Formula, Symmetry, System, Functional, Remark, Result
SnGe, P-6m2, "+1.5% uniaxial strain along [0001], other dimensions held", r2SCAN meta-GGA, -, density of states within about 0.2 eV of the Fermi energy 0.026 states/eV per atom; ΔE vs. the undeformed cell 2.452 meV/atom; stress along the uniaxial loading direction (positive for tension) 1.810 GPa
Sr2PtO4, Imma, -, PET-MAD-S 1.6 (machine-learned potential), without LO-TO splitting, top zone-centre optical mode 615 cm⁻¹
In3Ir2Ag, P4/mmm, -, LAK, -, ΔEf -0.09 eV/atom
WAu5, Cmmm, -, optB86b-vdW, -, theoretical bandgap energy 0.00 eV
ZrSn2Se6, R-3, -, DFT-LDA, -, density of states within about 0.2 eV of the Fermi energy 0.309 states/eV per atom
CdZnSSe, Pmm2, "+2.4% biaxial strain in the (001) plane, other dimensions held", GGA-PBEsol, -, "ΔE vs. the undeformed cell 9.674 meV/atom; average in-plane normal stress (+ tensile, − compressive) 2.896 GPa"
WPtAu, P4/nmm, -, MACE-MPA-0 (machine-learned potential), -, lowest q = 0 optical phonon frequency ν_opt (minus sign if imaginary) 28.32 cm⁻¹
K2CoF2Br2, C2/m, +2% biaxial strain in the (001) plane, r2SCAN meta-GGA, doubtful: two programs disagree under PBEsol, ΔE vs. the undeformed cell 2.673 meV/atom
K2Cd2F4BrCl, I4mm, -, WC, -, theoretical min. direct gap 2.964 eV
AgRhF4, Cmmm, -, PBEsol+DMFT, -, maximum dynamically screened moment of a d shell in the paramagnetic state 0.014 μ_B; maximum equal-time d-shell moment 0.803 μ_B
Hf3Ru2Pt, P4/mmm, -, HSE06 hybrid DFT, -, theoretical bandgap energy 0.00 eV
B2PAs, I-42d, -0.8% biaxial strain in the (100) plane, PET-OMAD-S (machine-learned potential), -, "ΔE vs. the undeformed cell 1.420 meV/atom; average in-plane normal stress (+ tensile, − compressive) -2.382 GPa"
Ga4NP2Sb, R3m, on the lattice of Ga4NP2As, r2SCAN meta-GGA, -, density of states within about 0.2 eV of the Fermi energy 0.114 states/eV per atom
ScZrSnN, P6_3mc, -, GGA-PBEsol, -, mean atomic volume 16.6 Å³ per atom
Hf2CAs, R3m, -, HSE06 hybrid DFT, -, theoretical bandgap energy 0.00 eV
YPtAl, P-62m, -, r2SCAN meta-GGA, -, theoretical bandgap energy 0.00 eV